Calculated properties

- Zn2SSe in P3m1, No. 156: DFT-LDA calculated band gap 1.43 eV
- In2GaAlO6 in P-6m2, No. 187, under biaxial strain of +1.2% in the (0001) plane: PBE0@PBE calculated band gap 4.07 eV
- Ga2NP in R3m, -1.6% uniaxial strain along [0001]: DFT-LDA calculated band gap 0.00 eV
- Al2O3 in R-3, No. 148, -4.5% (0001) biaxial strain, out-of-plane dimension fixed: GW (G0W0@PBE) calculated band gap 9.53 eV [experiment: unstrained Al2O3 (phase not stated): band gap 9.0 eV (bulk)]
- 3R-InCuO2, external pressure of 1.5 GPa: DFT (r2SCAN) calculated band gap 0.70 eV
- SiGe in Pnma, No. 62, +2% uniaxial strain parallel to [010]: DFT (PBE) (remark: doubtful: the gap is so narrow that the bands may be crossed or inverted) calculated band gap 0.10 eV [experiment: Si0.5Ge0.5 (alloy, amorphous): optical gap 1.45 eV (film, hydrogenated a-Si,Ge:H, about 50 at.% Ge, glow discharge, Tauc plot)]
- Ni2PtPd in Pmmm: DFT (PBE) calculated band gap 0.00 eV
- Hf3ZrO8 in P-42m, No. 111, under biaxial strain of -2.25% in the (001) plane: HSE06@PBE (remark: doubtful: the step to a band edge, which was taken from another method's bands, may not hold here) calculated band gap 6.46 eV